Computed values

Compound & Symmetry & Functional & Bulk modulus K [GPa] \\
\hline
Li3LuAs2 & P-3m1 & DFT (PBEsol) & 59 \\